Relaxed structures from a DFT study of the reaction SiH3Cl* → SiH2Cl* + H* on Si-terminated MnP-type RhSi(011) (axes b < a < c) precovered with 4.4 PF3 per nm²

They can include metastable forms and reference structures, such as a clean host or a free molecule. Learned potentials proposed many of the starting structures, and made any amorphous part.

A slab (F21P7Rh48Si48), relaxed in rev-vdW-DF2 with the first 48 atoms held:
124
Lattice="13.2151 0 0 -5.5688 11.9845 0 0 0 25" pbc="T T F"
Si 12.645 1.027 6
Si 5.431 1.414 6
Si 7.949 4.023 6
Si 0.735 4.41 6
Si 3.253 7.019 6
Si 9.255 7.406 6
Si -1.443 10.016 6
Si 4.559 10.403 6
Rh 10.353 0.718 6.726
Rh 1.421 2.201 6.726
Rh 5.657 3.714 6.726
Rh 9.94 5.197 6.726
Rh 0.961 6.71 6.726
Rh 5.244 8.194 6.726
Rh -3.735 9.707 6.726
Rh 0.548 11.19 6.726
Rh 3.475 0.243 6.992
Rh 7.711 1.756 6.992
Rh -1.221 3.239 6.992
Rh 3.015 4.752 6.992
Rh 7.298 6.235 6.992
Rh -1.681 7.748 6.992
Rh 2.602 9.231 6.992
Rh 6.838 10.744 6.992
Si 3.701 2.543 7.718
Si 9.702 2.93 7.718
Si -0.995 5.539 7.718
Si 5.006 5.926 7.718
Si 7.524 8.535 7.718
Si 0.31 8.922 7.718
Si 2.828 11.531 7.718
Si -4.386 11.918 7.718
Si 0.161 2.173 8.795
Si 6.162 2.559 8.795
Si 8.68 5.169 8.795
Si 1.466 5.556 8.795
Si 3.984 8.165 8.795
Si -3.23 8.552 8.795
Si -0.712 11.161 8.795
Si 5.289 11.548 8.795
Rh 6.848 0.35 9.521
Rh 11.084 1.863 9.521
Rh 2.152 3.346 9.521
Rh 6.388 4.859 9.521
Rh -2.544 6.343 9.521
Rh 1.692 7.856 9.521
Rh 5.975 9.339 9.521
Rh -3.004 10.852 9.521
Rh 4.212 1.403 9.723
Rh 8.458 2.915 9.724
Rh -0.478 4.4 9.731
Rh 3.749 5.915 9.738
Rh 8.036 7.397 9.733
Rh -0.941 8.897 9.726
Rh 3.342 10.39 9.735
Rh 7.581 11.904 9.735
Si 9.172 0.677 10.5
Si 1.892 1.109 10.516
Si 4.422 3.704 10.464
Si 10.416 4.096 10.51
Si -0.229 6.673 10.53
Si 5.712 7.095 10.524
Si 8.279 9.671 10.505
Si 1.016 10.079 10.519
Si 5.603 0.446 11.605
Si 11.722 0.769 11.625
Si 0.912 3.462 11.645
Si 7.041 3.774 11.598
Si 9.413 6.449 11.609
Si 2.307 6.781 11.649
Si 4.722 9.438 11.63
Si -2.342 9.765 11.615
Rh 3.307 0.175 12.222
Rh 7.752 1.567 12.182
Rh -1.392 3.184 12.221
Rh 7.128 6.168 12.225
Rh -1.662 7.577 12.235
Rh 2.431 9.171 12.237
Rh 6.856 10.547 12.231
Rh 3.006 4.587 12.276
Rh 5.021 2.615 12.467
Rh 0.678 1.157 12.791
Rh 9.17 4.142 12.838
Rh 0.321 5.612 12.846
Rh 4.498 7.142 12.824
Rh 8.864 8.571 12.812
Rh 4.172 11.582 12.833
Rh -0.187 10.194 12.853
Si -4.128 10.917 12.947
Si 9.96 1.945 12.986
Si 2.748 2.345 13.018
Si 5.268 4.898 12.981
Si -2.015 5.347 12.981
Si 6.532 8.334 13.014
Si 1.851 11.361 12.955
Si 0.537 7.971 13.053
P 8.381 4.025 14.924
P 9.265 8.042 14.93
P 0.244 1.07 14.98
P 0.392 5.188 15.033
P 4.045 7.065 15.004
P -0.597 10.745 14.984
P 4.248 11.176 15.02
F 7.389 2.863 15.332
F 9.923 6.681 15.429
F 0.379 11.886 15.514
F 12.061 1.406 15.637
F 7.562 5.204 15.592
F 2.635 7.404 15.639
F -1.922 11.39 15.562
F -0.62 4.16 15.691
F 3.218 10.172 15.688
F 1.691 4.716 15.791
F 4.308 5.715 15.794
F -3.008 8.995 15.762
F 5.54 10.688 15.781
F -5.057 11.694 15.757
F 9.474 0.432 15.94
F 1.147 1.973 15.913
F 4.93 7.98 15.942
F 8.047 8.054 15.939
F 0.027 6.416 15.963
F 9.439 3.823 16.078
F -0.32 9.707 16.142
